RPBE + defect scattering theory predicts that off-center substitutional Cl at the Ni site in Ni$_{5}$Al$_{3}$ in #65 (Ni(4h), setting with a < b) (remark: not checked against measurements) has an orientationally averaged specific residual resistivity (dilute limit) of 40.9 μΩ cm per at.%.

RPBE on r2SCAN geometries predicts that an interstitial nitrogen atom at an extrinsic-type stacking fault lying in the (111) plane of Cu in #225 (remark: not checked against measurements) has a ΔE$_{seg}$, most favourable site in the fault, negative values favouring segregation of -0.118 eV.

a collision-limit estimate on PBE0-D3(BJ) with Lindemann falloff predicts that the gas-phase reaction Al(CH3CH(CH2)CH3)2Br → Al(CH3CH(CH2)CH3)(CH3CHCH2)Br + CH3 (remark: not checked against measurements) has a log10 of an upper bound on the rate constant in s⁻¹ at 300 °C, in 100 Pa of N$_{2}$ of -9.0.

optB88-vdW//PBE0-D3(BJ) gives the gas-phase reaction Al(C2H5)2I → Al(C2H5) + CH3CH2I (remark: not checked against measurements) an enthalpy change for the reaction at 298 K of 280.9 kJ/mol.